Simulation summary

AlBAs2 (R3m), Si substituting for B, 1 in 7
functional: DFT-PBE
substitutional energy: -0.23 eV

rock-salt KF (110) surface, 20.6 Å thin film
functional: HSE06@PBE
VBM depth below vacuum: 7.43 eV
experiment: KF (Fm-3m): ionisation energy = 10.44 eV (photoelectric threshold)

Al2 Ga1 N6 Sc1 Y2 (C2, monoclinic)
functional: DFT-PBEsol
directional harmonic mean hole mass ⟨1/mh*⟩⁻¹: 0.412 m₀

hafnium nickel silicide HfNiSi4 (R-3m, rhombohedral), (11-20) surface plane, 5.5 Å thin film
functional: DFT-PBEsol
surface energy γ: 1.67 J/m²